First-principles data

* gaseous Zr(GeH3)Cl3, name: trichloro(germyl)zirconium: ωB97M-V//ωB97X-D3(BJ) contribution of zirconium 4d atomic orbitals to the molecular orbital holding the excess electron in the relaxed anion 77 %, contribution of chlorine 3p atomic orbitals to the molecular orbital holding the excess electron in the relaxed anion 10 %, portion of the geometry-optimised anion's extra-electron orbital falling outside the shells occupied in the free atoms 7 %, √⟨r²⟩ of the excess-electron orbital at the anion's equilibrium structure 1.6 Å
* gaseous Zr(OMe)3(SMe), name: (methanethiolato)trimethoxozirconium: ωB97M-V//ωB97X-D3(BJ) (remark: the ion is at best metastable) contribution of zirconium 4d atomic orbitals to the molecular orbital holding the excess electron in the relaxed anion 61 %, contribution of zirconium 5s atomic orbitals to the molecular orbital holding the excess electron in the relaxed anion 27 %, √⟨r²⟩ of the excess-electron orbital at the anion's equilibrium structure 1.9 Å
* gaseous Zr(OEt), name: ethoxozirconium: ωB97M-V//ωB97X-D3(BJ) contribution of zirconium 4d atomic orbitals to the molecular orbital holding the excess electron in the relaxed anion 96 %, √⟨r²⟩ of the excess-electron orbital at the anion's equilibrium structure 1.5 Å
* gaseous Zr(iPr)Cl3, name: trichloro(isopropyl)zirconium: ωB97M-V//ωB97X-D3(BJ) contribution of zirconium 4d atomic orbitals to the molecular orbital holding the excess electron in the relaxed anion 76 %, contribution of chlorine 3p atomic orbitals to the molecular orbital holding the excess electron in the relaxed anion 9 %, contribution of zirconium 5s atomic orbitals to the molecular orbital holding the excess electron in the relaxed anion 8 %, portion of the geometry-optimised anion's extra-electron orbital falling outside the shells occupied in the free atoms 6 %, √⟨r²⟩ of the excess-electron orbital at the anion's equilibrium structure 1.6 Å
* gaseous Zr(OiPr)3, name: triisopropoxozirconium: ωB97M-V//ωB97X-D3(BJ) contribution of zirconium 4d atomic orbitals to the molecular orbital holding the excess electron in the relaxed anion 49 %, contribution of zirconium 5s atomic orbitals to the molecular orbital holding the excess electron in the relaxed anion 43 %, portion of the geometry-optimised anion's extra-electron orbital falling outside the shells occupied in the free atoms 5 %, √⟨r²⟩ of the excess-electron orbital at the anion's equilibrium structure 2.4 Å
* gaseous ZrEtCl3, name: trichloro(ethyl)zirconium: ωB97M-V//ωB97X-D3(BJ) contribution of zirconium 4d atomic orbitals to the molecular orbital holding the excess electron in the relaxed anion 76 %, contribution of chlorine 3p atomic orbitals to the molecular orbital holding the excess electron in the relaxed anion 9 %, contribution of zirconium 5s atomic orbitals to the molecular orbital holding the excess electron in the relaxed anion 8 %, portion of the geometry-optimised anion's extra-electron orbital falling outside the shells occupied in the free atoms 7 %, √⟨r²⟩ of the excess-electron orbital at the anion's equilibrium structure 1.6 Å
* gaseous ZrCl2(NMe2), name: dichloro(dimethylamido)zirconium: ωB97M-V//ωB97X-D3(BJ) contribution of zirconium 4d atomic orbitals to the molecular orbital holding the excess electron in the relaxed anion 60 %, contribution of zirconium 5s atomic orbitals to the molecular orbital holding the excess electron in the relaxed anion 36 %, portion of the geometry-optimised anion's extra-electron orbital falling outside the shells occupied in the free atoms 4 %, √⟨r²⟩ of the excess-electron orbital at the anion's equilibrium structure 2.1 Å
* gaseous ZrCl(OH)3, name: chlorotrihydroxozirconium: ωB97M-V//ωB97X-D3(BJ) (remark: the ion is at best metastable) contribution of zirconium 4d atomic orbitals to the molecular orbital holding the excess electron in the relaxed anion 58 %, contribution of zirconium 5s atomic orbitals to the molecular orbital holding the excess electron in the relaxed anion 29 %, contribution of oxygen 2p atomic orbitals to the molecular orbital holding the excess electron in the relaxed anion 4 %, portion of the geometry-optimised anion's extra-electron orbital falling outside the shells occupied in the free atoms 6 %, √⟨r²⟩ of the excess-electron orbital at the anion's equilibrium structure 1.9 Å
* gaseous ZrF4(PMe3), name: tetrafluoro(trimethylphosphine)zirconium: ωB97M-V//ωB97X-D3(BJ) (remark: the ion is at best metastable) contribution of zirconium 4d atomic orbitals to the molecular orbital holding the excess electron in the relaxed anion 60 %, contribution of zirconium 5s atomic orbitals to the molecular orbital holding the excess electron in the relaxed anion 16 %, contribution of fluorine 2p atomic orbitals to the molecular orbital holding the excess electron in the relaxed anion 7 %, portion of the geometry-optimised anion's extra-electron orbital falling outside the shells occupied in the free atoms 10 %, √⟨r²⟩ of the excess-electron orbital at the anion's equilibrium structure 2.0 Å
* gaseous ZrI3, name: zirconium triiodide: ωB97M-V//ωB97X-D3(BJ) (remark: a ground state's spin is unsure) contribution of zirconium 4d atomic orbitals to the molecular orbital holding the excess electron in the relaxed anion 82 %, contribution of iodine 5p atomic orbitals to the molecular orbital holding the excess electron in the relaxed anion 12 %, portion of the geometry-optimised anion's extra-electron orbital falling outside the shells occupied in the free atoms 6 %, √⟨r²⟩ of the excess-electron orbital at the anion's equilibrium structure 1.7 Å
* gaseous ZrCpH2, name: (cyclopentadienyl)dihydridozirconium: ωB97M-V//ωB97X-D3(BJ) contribution of zirconium 4d atomic orbitals to the molecular orbital holding the excess electron in the relaxed anion 83 %, contribution of carbon 2p atomic orbitals to the molecular orbital holding the excess electron in the relaxed anion 15 %, √⟨r²⟩ of the excess-electron orbital at the anion's equilibrium structure 1.7 Å
* gaseous ZrEt, name: ethylzirconium: ωB97M-V//ωB97X-D3(BJ) contribution of zirconium 4d atomic orbitals to the molecular orbital holding the excess electron in the relaxed anion 96 %, √⟨r²⟩ of the excess-electron orbital at the anion's equilibrium structure 1.5 Å
* gaseous Zr(NMe2)2(OH)2, name: bis(dimethylamido)dihydroxozirconium: ωB97M-V//ωB97X-D3(BJ) (remark: the ion is at best metastable) contribution of zirconium 4d atomic orbitals to the molecular orbital holding the excess electron in the relaxed anion 60 %, contribution of zirconium 5s atomic orbitals to the molecular orbital holding the excess electron in the relaxed anion 28 %, √⟨r²⟩ of the excess-electron orbital at the anion's equilibrium structure 2.1 Å